Q: What does PBEsol give for tin at the Σ11 (332)[1-10] symmetric tilt boundary of body-centered cubic Mo (0.93 nm² per solute atom) (remark: the same calculation in r2SCAN missed its lab check)?
A: The segregation energy from a substitutional site in bulk Mo (negative if bound) (most stable site) is -0.76 eV.